orthorhombic C3Si2Zr [Pmm2] was studied in LDA (remark: doubtful: it includes the strain energy of another functional's geometry), where its enthalpy of formation equals 0.00 eV atom⁻¹.
orthorhombic BrClCuLi4N [Imm2] was studied in HSE06, where its enthalpy of formation equals -1.06 eV atom⁻¹.